First-principles data

Formula, Space group, System, Method, Remark, Result
Ga-Zn-O in the amorphous phase (Ga:Zn at. ratio 1:1), -, "O atom (bonded to 2 Ga and 1 Zn; 3.17 Å from the defect) at an O vacancy holding two H (charge 0; as two H on metals; the missing O was bonded to 2 Ga and 1 Zn; nearest metals Ga at 1.8 Å, Zn at 2.0 Å, Zn at 3.0 Å, Zn at 3.1 Å and Ga at 3.2 Å)", r²SCAN, such values missed their lab check; a learned potential made the glass; includes a lasting rearrangement of the glass, oxygen-17 quadrupolar coupling C_Q 4.62 MHz; asymmetry parameter η of the electric field gradient tensor 0.58
Ni2Al3, P-3m1, "B bound to the Ni vacancy, B coordinated by 8 Al and 3 Ni, vacancy formation energy included, B from B2H6 releasing H2, removed Ni referenced to elemental Ni", RPBE on rescaled r2SCAN geometries, not checked against measurements, solution energy E_sol excluding zero-point energy 2.66 eV; E_sol incl. r2SCAN ZPE 2.28 eV
zirconium, P6_3/mmc, iron at a substitutional site, r²SCAN, -, local magnetic moment on Fe 3.19 μ_B; Ω_rel -11.1 Å³; closest Fe-Zr contact 3.11 Å
baddeleyite (zirconia), -, "germanium substitutional on zirconium paired with a silicon substitutional on zirconium, charge -1, spin 1/2, about C1 symmetry, nucleus: Ge with 3 O at 1.82 to 1.87 Å, part of the defect and with the most spin", HSE06, this charge is never the stable one; the isotropic part lacks core polarization, isotropic ⁷³Ge hyperfine constant -1005 MHz; ⁷³Ge axial hyperfine parameter b (defined by A∥ = a + 2b) -15.6 MHz
monoclinic hafnium oxide, -, "silicon substitutional on hafnium paired with hydrogen at an interstitial site, net magnetization 0 μB (q = +1), 1 μB (q = 0)", HISS, one charge is never the lowest (negative U); this method missed its lab check, E(+/0) - E_VBM 5.23 eV; E_CBM - E(+/0) 1.35 eV
"surface-bound CCHCC on (210)-oriented HfSi (silicon termination, axial lengths b < c < a)", -, -, RPBE//rev-vdW-DF2, the same calculation in rev-vdW-DF2 missed its lab check, ΔE_form (ref. CH4(g) and H2(g)) 7.25 eV
Si0.5Ge0.5(100)-(2×1) with the dangling bond of every dimer atom saturated by one Cl, -, "C atom (bonded to H, N and C; one of 2 alike) of intact adsorbed pyridine, θ = 0.82 nm⁻²", r2SCAN on r2SCAN+rVV10 geometries, one random arrangement of the alloy; a bond of the surface opens, ground-state Bader charge of C 0.50 e
α-cristobalite SiO2(101) with OSiMe3 and OH coverages of 2.4 and 2.4 nm⁻², -, "C atom (in a molecule with no bond to the surface; bonded to N and 2 C; C-N 1.37 Å, C-C 1.40 to 1.41 Å) of intact adsorbed benzotriazole, θ = 0.61 nm⁻²", r2SCAN ΔSCF on r2SCAN+rVV10 geometries, not checked against measurements; one of several forms of this termination, "core-level C 1s binding-energy shift (relative to C bonded to N and 2 C in gaseous benzotriazole, 1.38, 1.40 and 1.41 Å from its heavy neighbours) -0.65 eV; initial-state part of the C 1s shift (relative to C bonded to N and 2 C in gaseous benzotriazole, 1.38, 1.40 and 1.41 Å from its heavy neighbours) 0.15 eV; final-state (screening) part of the C 1s shift (relative to C bonded to N and 2 C in gaseous benzotriazole, 1.38, 1.40 and 1.41 Å from its heavy neighbours) -0.80 eV"
sapphire (alumina), -, "rhenium substitutional on aluminum, charge +1, spin 3/2, about C3 symmetry, nucleus: O with 3 Al at 1.86 to 2.01 Å and 1 Re at 1.98 Å, 1.98 Å from the atom with the most spin, mean of 3 alike", HSE06, "the sign means little, as η is near 1", oxygen-17 quadrupole coupling constant (QCC) 2.79 MHz; η_Q 0.94
amorphous Ga2O3 network, -, "reaction Ga-O + NH3 → Ga-NH2 + H-O of one molecule with one Ga-O bond, state: before adding the molecule, site: one bond picked for low E_TS, r = 1.78 Å, attacked Ga coordination: 4 O, leaving O coordination: 2 Ga at 140° to the bond", r2SCAN+rVV10, a learned potential made the glass, net atomic charge on the attacked Ga (Bader) 1.94 e; leaving O Bader charge -1.29 e
vanadium aluminum carbide, P6_3/mmc, "beryllium diffusion via vacancies, substituting for Al, as a complex with a vacant Al site", optB86b-vdW on r2SCAN geometries, the same calculation in r2SCAN missed its lab check; diffusion in real samples may be far faster, "diffusion activation energy at the equilibrium vacancy concentration, bulk Al reference 3.73 eV"
reaction Ru(C2H5)Cp(CO)2* → Ru(C2H5)Cp(CO)* + CO* on Ru(0001) precovered with 3.1 C2H5 per nm², -, simulation cell of 1.59 nm² in the surface plane, harmonic transition-state theory on r2SCAN+rVV10//rev-vdW-DF2, "the same calculation in rev-vdW-DF2 missed its lab check on clean surfaces' barriers; the barrier may be too high, as the path starts above the reactants' lowest state; any barrier to entering the layer is left out; may be too fast, as any rise to the separated fragments isn't counted", "log10 of the reactive sticking coefficient at 300 °C, neglecting site blocking by the layer 0.0"
"EtSH adsorbed on GaAs(100)-(2×2), ending in As dimers with one H each", -, "molecular adsorption, coverage 0.78 nm⁻²", rev-vdW-DF2//r2SCAN+rVV10, not checked against measurements, adsorption energy E_ads (negative = exothermic) -0.39 eV
"SiH2I2* → SiHI2* + H* on a RuSi(110) slab (CsCl type, Ru/Si-terminated) with a preadsorbed O coverage of 12.3 nm⁻²", -, simulation cell of 0.97 nm² in the surface plane, harmonic transition-state theory on optB88-vdW//rev-vdW-DF2, the same calculation in rev-vdW-DF2 missed its lab check on clean surfaces' barriers; the layer has a lower arrangement that the search missed; the surface itself rearranges; counts from the reactant's rearranged layer; the search may have missed a lower arrangement of the layer; may include a further rebuilding of the surface, "log10 of the reactive sticking coefficient at 300 °C, neglecting site blocking by the layer -6.3"
rhombohedral barium titanate, -, "palladium substitutional on barium, μ_i = μ_i(pure element) for every species", HSE06, a hybrid suits this metal reservoir poorly; not checked against measurements, "formation energy (charge -2, Fermi level at VBM) 13.24 eV"
Br-passivated 2×1 Si(100) surface with each dimer atom capped by a single Br, -, "one impact of a neutral 5 eV F atom, polar angle 0°, aim 0.1 Å from highest Si, trajectory clearing Br at 2.1 Å above the top by 0.77 Å and Si at the top by 0.10 Å, T_slab = 0 K, at F_max on the projectile", r²SCAN, "not checked against measurements; one trajectory, not a mean", E_pot relative to the resting slab plus the isolated projectile 2.80 eV
chlorine incorporated in place of oxygen in an amorphous In-Zn-O network (In-to-Zn ratio of 5 to 1), -, "3-fold O site, pre-defect bonds to In of 2.04/2.07/2.11 Å", HSE06, a learned potential made the glass; not checked against measurements; one site in one model; one of its charges may have a lower form; it settled at another place or with other bonds, E_CBM - E(+/-) -2.14 eV
the aqueous equilibrium [TiO(C3H2O4)(OH)2]²⁻ + C3H4O4 ⇌ [Ti(C3H2O4)2(OH)2]²⁻ + H2O, -, "ligand, in any protonation state: malonate", ωB97M-V/C-PCM//B3LYP-D4 with no outer waters, "not checked against measurements, and ωB97M-V/SMD's mean absolute error on binding constants is 9.3 log units", base-10 logarithm of the equilibrium constant at 25 °C 15.8
In-Ga-O in the amorphous phase (In:Ga at. ratio 1:2), -, "In atom (neighbours O at 2.09, 2.10, 2.15, 2.16, 2.26 and 2.39 Å; nearest metal In at 3.06 Å; 4.87 Å from the defect) at an O vacancy with one H 2.4 Å away (charge 0; as H on metal; the missing O was bonded to 2 In and 1 Ga; the metals nearest to the vacant site are Ga at 1.7 Å, In at 2.0 Å, In at 2.6 Å, In at 3.1 Å and Ga at 3.5 Å)", LAK on r2SCAN geometries, not checked against measurements; a learned potential made the glass; the isotropic part lacks core polarization; this form is never the stable one in HSE06, ¹¹⁵In isotropic hyperfine coupling constant 119 MHz; principal ¹¹⁵In hyperfine coupling constant of least magnitude 116 MHz; second-strongest principal hyperfine coupling to the indium-115 nucleus 116 MHz; largest-magnitude eigenvalue of the In-115 hyperfine matrix 124 MHz
reaction Ir(cyclo[CH2CH2CHCHCH2CHCHCH])(EtCp)* → Ir(EtCp)* + cyclo[CH2CH2CHCHCH2CHCHCH]* on Ir(100), -, -, harmonic transition-state theory on r2SCAN+rVV10//rev-vdW-DF2, "the same calculation in rev-vdW-DF2 missed its lab check on barriers; an adsorbate's ring lies on the surface, and has nearly left its metal; DFT didn't follow the whole path", "log10(k_1/s⁻¹), forward step, T = 200 °C -1.2; log10(k_1/s⁻¹), forward step, T = 300 °C 1.3; log10(k_1/s⁻¹), forward step, T = 400 °C 3.1"
wurtzite GaN, P63mc, "interstitial Fe, charge +3, 5 unpaired electrons", r²SCAN, -, distance from Fe to each of its 4th through 6th closest N neighbors 2.57 Å; Fe–N stretching force constant for the 4th to 6th nearest N atoms -0.9 eV/Å²
Si28B24N54C8H10 model of amorphous SiBCN with 8 at.% hydrogen, -, "reaction B-N + CH3OH → B-OCH3 + H-N of one molecule with one B-N bond, local geometry of one bond chosen for a low-lying saddle point: length 1.46 Å, target B attached to 2 N and 1 C, departing N attached to 1 B and 2 Si at 109° and 114° relative to the bond", transition-state theory on r2SCAN+rVV10, not checked against measurements; the glass is a bond-switching model; the attacked bond doesn't fully break; no tunnelling or back reaction, "log10 prefactor (s⁻¹, incl. ZPE term, 25 °C) 14.5; log10 prefactor (s⁻¹, incl. ZPE term, 400 °C) 13.5; log10 prefactor (s⁻¹, incl. ZPE term, 900 °C) 13.2"
β-Si3N4 (0001) with surface densities of 6.0 nm⁻² for NH2 and 6.0 nm⁻² for NH, -, "C atom (in C12H29N3Ta; bonded to 3 H and C; one of 7 alike) of the adsorbed product of the step N-H* + Ta(NtBu)(NEt2)3 → N-Ta(NtBu)(NEt2)2* + HNEt2, θ = 0.67 nm⁻²", r2SCAN+rVV10, the product may have lower forms, d(C–H) 1.09 Å; d(C–C) 1.52 Å; z coordinate relative to the highest non-hydrogen atom of the slab without adsorbate 2.8 Å
clean Si0.75Ge0.25(001)-2×1, -, "band of the rock of AsH2 bonded to Si (one mode per cell) at the reacting site after the step AsH3(g) → AsH2* + H* (at the two atoms of one dimer (bare Si and bare Si)), lateral cell size 2.4 nm²", rev-vdW-DF2, the product may have lower forms, ω_harm 608 cm⁻¹